Simulation summary

Within DFT (r2SCAN), Y3InO6 (space group R-3) (at 300 kelvin) is found to have a median mean free path of heat-carrying phonons of 99 nm, a median group speed of heat-conducting phonon modes of 3.2 km/s and a median relaxation time of heat-carrying phonons of 27 ps.

CaVSi2O6 (space group C2/c) (at 300 kelvin) was studied in r2SCAN+U, where its median mean free path of heat-carrying phonons equals 24 nm, its median group speed of heat-conducting phonon modes equals 3.7 km/s and its median relaxation time of heat-carrying phonons equals 5.7 ps.